Computed values

We ran r²SCAN on Ta2Ru3Cd2 (I4/mmm) and found that its formation energy is -0.32 eV per atom.
We ran r2SCAN+rVV10 on lithium aluminum disulfide (LiAlS2) (R-3m) and found that its formation energy is -1.42 eV per atom.
When Ti2N3H2 (R-3m) is calculated with r2SCAN+D4, the formation energy is -1.23 eV per atom.
We ran r²SCAN on Mg3Zr4Si2 (Amm2) and found that its formation energy is -0.32 eV per atom.